Computed values

According to PBEsol, VW (Pm-3m) (1 + 1 superlattice) has a total EPC strength λ of 0.417 and an electronic mean free path at T = 300 K of 10.66 nm. At the r²SCAN level, cubic ordered Ba₀.₅Ca₀.₅ (Fd3̄m, cubic) (remark: doubtful: two programs disagree under PBEsol) shows a total EPC strength λ of 0.203. According to PBEsol, orthorhombic NiCu₃ (Cmmm, orthorhombic) has a total EPC strength λ of 0.093 and an electronic mean free path at T = 300 K of 30.11 nm. According to r²SCAN, cubic TiWNiAl (F4̄3m, cubic) (remark: doubtful) has a total EPC strength λ of 1.260 and an electronic mean free path at T = 300 K of 1.015 nm. According to PBEsol, orthorhombic Zn₃Si (Pmmm, orthorhombic) (in the unit cell of Cu₃Si) has a total EPC strength λ of 0.422 and an electronic mean free path at T = 300 K of 17.40 nm. According to r²SCAN, cubic CaMgAg₄ (F4̄3m, cubic) has a total EPC strength λ of 0.371 and an electronic mean free path at T = 300 K of 10.70 nm. At the PBEsol level, cubic Zr₄BN₃ (Pm3̄m, cubic) shows a total EPC strength λ of 0.526 and an electronic mean free path at T = 300 K of 6.976 nm. At the r²SCAN level, Ti4CN3 (P2/m) shows a total EPC strength λ of 0.629 and an electronic mean free path at T = 300 K of 4.789 nm. At the r²SCAN level, orthorhombic HfVC (Pmn2₁, orthorhombic) shows a total EPC strength λ of 0.809 and an electronic mean free path at T = 300 K of 2.159 nm. At the PBEsol level, orthorhombic PdAg (Pmma, orthorhombic) shows a total EPC strength λ of 0.108 and an electronic mean free path at T = 300 K of 36.67 nm. According to r²SCAN, orthorhombic Mo₂CoB₂ (Immm, orthorhombic) has a total EPC strength λ of 0.350 and an electronic mean free path at T = 300 K of 5.430 nm. At the r²SCAN level, cubic Ir₇Sn (Fm3̄m, cubic) shows a total EPC strength λ of 0.437 and an electronic mean free path at T = 300 K of 6.340 nm. At the r²SCAN level, orthorhombic ordered Ta₀.₅Nb₀.₅Pd₂ (Pmmm, orthorhombic) shows a total EPC strength λ of 0.446 and an electronic mean free path at T = 300 K of 7.628 nm. At the PBEsol level, WRuIrRh (Pmmm) (on the lattice of WRuIrCo) shows a total EPC strength λ of 0.245 and an electronic mean free path at T = 300 K of 16.10 nm. At the PBEsol level, PtPd3 (Pmm2) shows a total EPC strength λ of 0.578 and an electronic mean free path at T = 300 K of 3.176 nm. At the r²SCAN level, orthorhombic Sr₂Pt₂Al (Immm, orthorhombic) shows a total EPC strength λ of 0.287 and an electronic mean free path at T = 300 K of 12.79 nm. According to r²SCAN, TaMoB2 (Amm2) has a total EPC strength λ of 0.551 and an electronic mean free path at T = 300 K of 6.951 nm. According to PBEsol, L12 VIr₃ has a total EPC strength λ of 0.277 and an electronic mean free path at T = 300 K of 10.54 nm. According to r²SCAN, ZnCuAl (Ama2) has a total EPC strength λ of 0.188 and an electronic mean free path at T = 300 K of 21.57 nm. At the r²SCAN level, orthorhombic Sc₂TiN₃ (Immm, orthorhombic) (in the unit cell of Sc₂ZrN₃) shows a total EPC strength λ of 0.626 and an electronic mean free path at T = 300 K of 3.993 nm. According to r²SCAN, cubic TiVMoCu (F4̄3m, cubic) has a total EPC strength λ of 0.681 and an electronic mean free path at T = 300 K of 2.322 nm. At the r²SCAN level, Ba2ZrNbO6 (Fm-3m) (at 2 GPa) shows a total EPC strength λ of 0.185 and an electronic mean free path at T = 300 K of 14.45 nm. According to r²SCAN, orthorhombic Nb₂ZrC₃ (Immm, orthorhombic) has a total EPC strength λ of 0.765 and an electronic mean free path at T = 300 K of 4.127 nm. At the PBEsol level, orthorhombic WP₂ (Cmc2₁, orthorhombic) shows a total EPC strength λ of 0.199 and an electronic mean free path at T = 300 K of 15.94 nm. At the r²SCAN level, orthorhombic HfTaW (Imma, orthorhombic) shows a total EPC strength λ of 0.464 and an electronic mean free path at T = 300 K of 3.719 nm. At the r²SCAN level, cubic RuAl (P2₁3, cubic) shows a total EPC strength λ of 0.502 and an electronic mean free path at T = 300 K of 2.746 nm. At the r²SCAN level, cubic Sc₃NbO (Pm3̄m, cubic) shows a total EPC strength λ of 0.971 and an electronic mean free path at T = 300 K of 1.829 nm. At the r²SCAN level, cubic MgAg₂In (Fm3̄m, cubic) shows a total EPC strength λ of 0.328 and an electronic mean free path at T = 300 K of 21.54 nm. According to r²SCAN, orthorhombic TiW₃CN₃ (Amm2, orthorhombic) has a total EPC strength λ of 0.400 and an electronic mean free path at T = 300 K of 6.841 nm. According to r²SCAN, Li2AgAl (F-43m) has a total EPC strength λ of 0.371 and an electronic mean free path at T = 300 K of 13.67 nm. At the r²SCAN level, orthorhombic Mo₂Cu₃Ag₃ (Amm2, orthorhombic) (in the unit cell of Mo₂Ru₃Ag₃) shows a total EPC strength λ of 0.613 and an electronic mean free path at T = 300 K of 1.628 nm. According to PBEsol, orthorhombic ordered In₀.₂₅Al₀.₇₅ (Cmmm, orthorhombic) has a total EPC strength λ of 0.718 and an electronic mean free path at T = 300 K of 10.60 nm.